Calculated properties

Compound  Symmetry  System  Method  Result
orthorhombic LuLaO<sub>3</sub>  -  O 1s core-level photoemission, reference: IrO2, in space group 136  r2SCAN  BE relative to the VBM 527.75 eV; XPS binding energy shift -2.25 eV; core-level shift in the initial-state approximation -3.69 eV; final-state contribution to the CLS 1.44 eV
monoclinic Fe<sub>2</sub>BaS<sub>3</sub>  Pm, monoclinic  S 2p3/2 core-level photoemission  HSE06  BE relative to the VBM 160.54 eV